- 4H-silicon carbide, vacancy–Ti defect pair ($\mathrm{V_{Si}}$–$\mathrm{Ti_{Si}}$), 4H polytype, charge -2, spin 1, on the hexagonal site of Si and the quasi-cubic site of Si, about Cs symmetry, nucleus: Si with 4 C at 1.83 to 1.91 Å, 1.83 Å from the atom with the most spin, mean of 2 alike, the highest in isotropic coupling's size of 3 such: r²SCAN on HSE06 geometries net spin on the atom (in its Voronoi cell) 0.001 electrons
- monoclinic hafnium oxide, F–N defect pair ($\mathrm{F_{i}}$–$\mathrm{N_{O}}$), charge -1, spin 1/2, on the O site with 3 Hf at a mean 2.08 Å, about C1 symmetry, nucleus: Hf with 6 O at 2.04 to 2.27 Å and 1 N at 2.15 Å, 2.15 Å from the atom with the most spin: PBEsol on HSE06 geometries (remark: this charge is never the stable one) net spin on the atom (in its Voronoi cell) -0.004 electrons
- diamond cubic silicon (space group Fd$\bar{3}$m, No. 227), Co–Ge defect pair ($\mathrm{Co_{i}}$–$\mathrm{Ge_{Si}}$), charge +1, spin 1, about C2v symmetry, nucleus: Si with 3 Si at 2.35 Å and 1 Ge at 2.39 Å, 4.58 Å from the atom with the most spin, mean of 2 alike: r²SCAN on HSE06 geometries net spin on the atom (in its Voronoi cell) 0.009 electrons